Calculated properties

With RPBE on rescaled r2SCAN geometries, we obtain for the V_Si–C complex in NiSi2 [Fm-3m, No. 225] (C adjacent to 4 Si, after one Ni hops from its regular site into the Si vacancy) (remark: not checked against measurements) a binding energy of interstitial C to the vacancy (positive if they attract, without zero-point energy) of 0.89 eV and a binding energy of interstitial C to the vacancy (positive if they attract, with zero-point energy from r2SCAN) of 0.90 eV.